DFT results

crystal, theory, interface energy per unit area [J/m²]
Ho/AlGaAs2 (001), r²SCAN, -2.85